First-principles data

PBEsol ΔSCF on r2SCAN+rVV10 geometries predicts that a surface Al atom (bonded to 3 O, and to N of the adsorbate; 0.3 Å above the adsorbate-free surface's top heavy atom) beside intact adsorbed NH3 on bare α-Al2O3(0001) (coverage 0.73 per nm²) (remark: its calibration, in a metal, may not carry over) has an Al 2p3/2 BE (vs. E_vac of the adsorbate-free surface, one-point calibration to experiment) of 78.34 eV.